Calculated properties

1. GaAlSSe2 [R3m, rhombohedral]: rVV10 atomic volume 22.8 Å³ per atom